Crystal & Case & Theory & Remark & e²qQ/h (⁹¹Zr) [MHz] & Asymmetry parameter of the electric-field-gradient (EFG) tensor \\
\hline
baddeleyite (zirconium(IV) oxide) & substitutional Pt impurity at the Zr site, charge +2, spin 1, about C1 symmetry, nucleus: Zr with 7 O at 2.05 to 2.28 Å, 3.72 Å from the atom with the most spin & HSE06 hybrid DFT & not checked against measurements; a lower, rearranged state exists & -19.2 & 0.70 \\